Calculated properties

MACE-MPA-0 (machine-learned potential) run on Ag2HgSiSe2Te2 (Pm), -1.2% [001] uniaxial strain finished: atomic volume = 29.6 Å^3/atom